First-principles data

DFT-PBEsol gives PbAl2HfO6 [R32] a volume per atom of 10 Å³ per atom.